Q: What does PBE0@PBE give for Ge2 Hf1 O8 Sn1 (space group I4̄m2)?
A: The theoretical E_gap is 4.52 eV.

Q: What does HSE06+D3(BJ) give for Ag2 As2 Hg1 Mg1 S6 (space group P1)?
A: The theoretical E_gap is 2.39 eV.

Task: estimate the GW (G₀W₀@PBE) result for O4 Si1 Sn1 (space group Cmmm) (lattice fixed to that of GeSiO₄).
Answer: theoretical E_gap 5.93 eV

Q: What does HSE06@PBE give for Cs2TaNbO6 (space group Pmm2) (-2.4% biaxial strain in the (001) plane)?
A: The theoretical E_gap is 3.89 eV.

Q: What does rSCAN give for a freestanding sheet of Te2 Ti1?
A: The theoretical E_gap is 0.00 eV.

Q: What does DFT (r2SCAN) give for Hf2 Nb1 O8 Zr1 (space group P4̄m2) (uniaxial ε_[110] = +1.5%, ε⊥ = 0)?
A: The theoretical E_gap is 0.00 eV.

Task: estimate the GW (G₀W₀@PBE) result for Ge1 O4 Ti1 (space group Cmmm) (+0.5% isotropic strain within the (010) plane).
Answer: theoretical E_gap 2.83 eV

Q: What does DFT (r2SCAN) give for CuAu-ordered AlGaAs₂ (space group P4̄m2) (+3% isotropic strain within the (110) plane)?
A: The theoretical E_gap is 1.13 eV.